{"formula": "L11 PtCu", "xc": "rSCAN", "DOS within ~0.4 eV of E_F [states/eV per atom]": 0.471}
{"formula": "tetragonal ordered Co3Al0.5Ga0.5", "sg": "P4/nmm", "case": "2 + 2 superlattice", "xc": "DFT-r2SCAN", "DOS within ~0.4 eV of E_F [states/eV per atom]": 0.659, "spin polarization near the Fermi level [%]": -50.00, "largest local magnetic moment (spin contribution) [μB]": 1.763}
{"formula": "orthorhombic LuHfMnNi2", "sg": "Pmmn", "case": "2 + 2 superlattice", "xc": "DFT-PBEsol", "DOS within ~0.4 eV of E_F [states/eV per atom]": 1.013, "spin polarization near the Fermi level [%]": -12.73, "largest local magnetic moment (spin contribution) [μB]": 2.996}
{"formula": "rhombohedral Nb2Cd3Ir3", "sg": "R-3m", "case": "1 + 1 superlattice", "xc": "optPBE-vdW", "DOS within ~0.4 eV of E_F [states/eV per atom]": 0.815}
{"formula": "monoclinic CuRu4", "sg": "C2/m", "xc": "DFT-r2SCAN", "DOS within ~0.4 eV of E_F [states/eV per atom]": 0.992}
{"formula": "monoclinic HfLi2AgAuHg", "sg": "Pc", "case": "2 + 2 superlattice", "xc": "DFT-PBEsol", "DOS within ~0.4 eV of E_F [states/eV per atom]": 0.409}
{"formula": "cubic Ti3Ge", "sg": "Pm-3n", "xc": "DFT-r2SCAN", "DOS within ~0.4 eV of E_F [states/eV per atom]": 1.332}
{"formula": "tetragonal Sr4RhAu", "sg": "P4/mmm", "case": "1 + 1 superlattice", "xc": "DFT-HSE06", "DOS within ~0.4 eV of E_F [states/eV per atom]": 0.327}
{"formula": "monoclinic CuNiZn2Ge", "sg": "P2/m", "case": "1 + 1 superlattice", "xc": "optB88-vdW", "DOS within ~0.4 eV of E_F [states/eV per atom]": 0.279}
{"formula": "Sc2HfZrN4", "sg": "P4/mmm", "case": "2 + 2 superlattice", "xc": "DFT-PBEsol", "DOS within ~0.4 eV of E_F [states/eV per atom]": 0.216}
{"formula": "tetragonal MgSnSe2", "sg": "P4/mmm", "case": "1 + 1 superlattice", "xc": "DFT-r2SCAN", "DOS within ~0.4 eV of E_F [states/eV per atom]": 0.061}
{"formula": "tetragonal FeMoCoPt", "sg": "P4/nmm", "case": "1 + 1 superlattice", "xc": "BEEF-vdW", "DOS within ~0.4 eV of E_F [states/eV per atom]": 0.928, "spin polarization near the Fermi level [%]": -28.24, "largest local magnetic moment (spin contribution) [μB]": 2.797}
{"formula": "orthorhombic NbRuCoPt", "sg": "Pmmm", "xc": "DFT-HSE06", "DOS within ~0.4 eV of E_F [states/eV per atom]": 0.330}
{"formula": "hexagonal LaCuSi", "sg": "P63/mmc", "xc": "DFT-r2SCAN", "DOS within ~0.4 eV of E_F [states/eV per atom]": 0.521, "shear modulus (VRH average) [GPa]": 47.71, "VRH Young's modulus [GPa]": 120.9, "C11 [GPa]": 163.6, "C12 [GPa]": 44.20, "C13 [GPa]": 63.76}
{"formula": "tetragonal NiPdAl", "sg": "P4/nbm", "case": "2 + 2 superlattice", "xc": "vdW-DF3-opt1", "DOS within ~0.4 eV of E_F [states/eV per atom]": 0.562}
{"formula": "tetragonal CaMg2InO", "sg": "P4/mmm", "xc": "DFT-r2SCAN", "DOS within ~0.4 eV of E_F [states/eV per atom]": 0.278}
{"formula": "hexagonal AgCu3Au3In", "sg": "P-6m2", "case": "1 + 1 superlattice", "xc": "DFT-PBEsol", "remark": "doubtful: the k-mesh, or the interpolation on it, may be too coarse", "DOS within ~0.4 eV of E_F [states/eV per atom]": 0.265}
{"formula": "orthorhombic WV2Re2Al", "sg": "Imm2", "case": "1 + 1 superlattice", "xc": "DFT (LDA)", "DOS within ~0.4 eV of E_F [states/eV per atom]": 0.665}
{"formula": "tetragonal Zr3Ru2Ir", "sg": "P4/mmm", "xc": "optB88-vdW", "DOS within ~0.4 eV of E_F [states/eV per atom]": 0.663}
{"formula": "cubic ZrTl6", "sg": "Fm-3m", "xc": "DFT-r2SCAN", "DOS within ~0.4 eV of E_F [states/eV per atom]": 0.522}
{"formula": "AuCd-type MoPt", "xc": "WC", "DOS within ~0.4 eV of E_F [states/eV per atom]": 0.695}
{"formula": "tetragonal LaAg2AlIn", "sg": "I4mm", "case": "1 + 1 superlattice", "xc": "WC", "DOS within ~0.4 eV of E_F [states/eV per atom]": 0.634}
{"formula": "orthorhombic Co2PtPdCuSi", "sg": "Pmm2", "case": "1 + 1 superlattice", "xc": "DFT (LDA)", "DOS within ~0.4 eV of E_F [states/eV per atom]": 1.023, "spin polarization near the Fermi level [%]": -59.78, "largest local magnetic moment (spin contribution) [μB]": 1.181}
{"formula": "cubic MoCr2", "sg": "Fd-3m", "xc": "optPBE-vdW", "DOS within ~0.4 eV of E_F [states/eV per atom]": 1.387}
{"formula": "tetragonal Ba2Zn", "sg": "I4/mmm", "xc": "PBEsol+D3(BJ)", "DOS within ~0.4 eV of E_F [states/eV per atom]": 1.010}
{"formula": "tetragonal MnFeB", "sg": "P4/nbm", "case": "2 + 2 superlattice", "xc": "DFT-PBEsol", "DOS within ~0.4 eV of E_F [states/eV per atom]": 0.978, "spin polarization near the Fermi level [%]": 4.81, "largest local magnetic moment (spin contribution) [μB]": 1.446}
{"formula": "orthorhombic ordered Sr0.5Ca0.5Ir", "sg": "Pmc21", "xc": "DFT-r2SCAN", "DOS within ~0.4 eV of E_F [states/eV per atom]": 0.501}
{"formula": "orthorhombic Ca2Ir2In", "sg": "Immm", "xc": "vdW-DF-C09", "DOS within ~0.4 eV of E_F [states/eV per atom]": 0.498}
{"formula": "rutile VO2", "xc": "LAK", "DOS within ~0.4 eV of E_F [states/eV per atom]": 0.434, "spin polarization near the Fermi level [%]": 99.86, "largest local magnetic moment (spin contribution) [μB]": 1.127}
{"formula": "tetragonal ordered Al0.5Ga0.5Te", "sg": "P4/mmm", "case": "1 + 1 superlattice", "xc": "MN15-L", "DOS within ~0.4 eV of E_F [states/eV per atom]": 0.385}
{"formula": "cubic Y2PdAg", "sg": "Fm-3m", "xc": "optB88-vdW", "DOS within ~0.4 eV of E_F [states/eV per atom]": 0.741}
{"formula": "AgCuAuBr4", "sg": "I-4", "xc": "vdW-DF3-opt2", "DOS within ~0.4 eV of E_F [states/eV per atom]": 0.828}